DFT results

1. LaThN2I (I4mm, tetragonal), temperature: 300: r2SCAN+rVV10 r2SCAN Boltzmann-transport lattice thermal conductivity κl along the best-conducting direction at 300 K 9.39 W/mK, minimum over directions of the lattice thermal conductivity (LTC) at 300 K using r²SCAN with a dispersion correction 0.88 W/mK, ratio of the largest to the smallest principal lattice thermal conductivity at 300 K in r2SCAN with van der Waals interactions 10.6, r2SCAN-BTE orientationally averaged lattice thermal conductivity at 300 K in the isotopically pure limit 6.56 W/mK, mean relative phonon linewidth at 300 K (dispersion-corrected r2SCAN) 1.4 %, relative coherence contribution to the lattice thermal conductivity at 300 K (BTE, r2SCAN) 1 %
2. skutterudite IrP3 (Im-3): PBEsol, at 300 K with vibrations finite-temperature volume V at 300 K (DFT-PBEsol, vibrations included) 16.16 Å³/atom